1. orthorhombic ordered Zr0.5Ti0.5C (Pmmn), (010) surface, 4.8 Å film: PET-OMAD-S (machine-learned potential) E_surf 2.8 J m-2
2. Pd2Ni3 (C2/m), (100) surface, 11.2 Å film: PBEsol (remark: doubtful: it includes the strain energy of another functional's geometry) E_surf 2.3 J m-2
3. tetragonal AlCu (P4/mmm), (101) surface, 10.7 Å film: EAM (force field) E_surf 1.5 J m-2
4. MoGeSi (I4mm), (100) surface, 11.4 Å film: LDA E_surf 2.7 J m-2
5. A-type Y2O3, (0001) surface, 17.7 Å film: PBE E_surf 0.7 J m-2 [measured: Y2O3 (cubic, Ia-3): mean surface energy 1.66 J/m² (surface enthalpy)]
6. YScInN3 (Imm2), (100) surface, 8.4 Å film: r2SCAN E_surf 2.4 J m-2
7. rhombohedral CoAl (R-3m), (10-10) surface, 5.4 Å film: PET-OMat-S (machine-learned potential) E_surf 1.7 J m-2
8. beta-Ga2O3 (C2/m), (110) surface, 12.0 Å film: PET-MAD-S 1.6 (machine-learned potential) E_surf 1.8 J m-2
9. tetragonal ordered Sc0.8In0.2N (I4/mmm), (110) surface, 6.8 Å film: r2SCAN E_surf 1.3 J m-2
10. ferroelectric LiNbO3, (11-20) surface, 5.2 Å film: LDA (remark: doubtful: it includes the strain energy of another functional's geometry) E_surf 1.3 J m-2
11. cubic HfFeSe (F-43m), (110) surface, 4.1 Å film: PET-OMAD-S (machine-learned potential) E_surf 1.4 J m-2
12. orthorhombic PtNiSi2 (Pmn21), (100) surface, 7.0 Å film: rVV10 (remark: doubtful: it includes the strain energy of another functional's geometry) E_surf 1.7 J m-2
13. L10 NiMn (P4/mmm), (110) surface, 12.3 Å film: PBE E_surf 1.7 J m-2
14. face-centered cubic Au, (110) surface, 13.0 Å film: PET-OMat-S (machine-learned potential) E_surf 0.8 J m-2 [measured: Au (Fm-3m): mean surface energy 1.37 J/m²]
15. rhombohedral InGaNSb (R3m), (11-20) surface, 7.8 Å film: SevenNet-l3i5 (machine-learned potential) E_surf 0.3 J m-2
16. rhombohedral ordered InAs0.4Sb0.6 (R3m), (11-20) surface, 9.0 Å film: PBEsol E_surf 0.4 J m-2
17. Mg2PdZn (P4/mmm), (110) surface, 6.8 Å film: PBEsol E_surf 1.1 J m-2
18. orthorhombic PtPdSi2 (Pmn21), (100) surface, 7.1 Å film: PET-OMAD-S (machine-learned potential) E_surf 1.6 J m-2
19. AlB2 (P6/mmm), (11-20) surface, 7.5 Å film: rSCAN (remark: doubtful: it includes the strain energy of another functional's geometry) E_surf 2.2 J m-2
20. L10 NiFe (P4/mmm), (110) surface, 7.0 Å film: PBEsol E_surf 2.8 J m-2
21. zinc-blende HgSe (F-43m), (110) surface, 20.0 Å film: PBE E_surf 0.1 J m-2
22. tetragonal Ba2HfO4 (I4/mmm), (001) surface, 20.4 Å film: LDA (remark: doubtful: it includes the strain energy of another functional's geometry) E_surf 0.8 J m-2
23. orthorhombic Ga2NAs (Pmn21), (100) surface, 3.6 Å film: PET-OMat-S (machine-learned potential) E_surf 0.4 J m-2
24. tetragonal CeNi2GaAs (I4mm), (100) surface, 4.1 Å film: r2SCAN (remark: doubtful: it includes the strain energy of another functional's geometry) E_surf 1.3 J m-2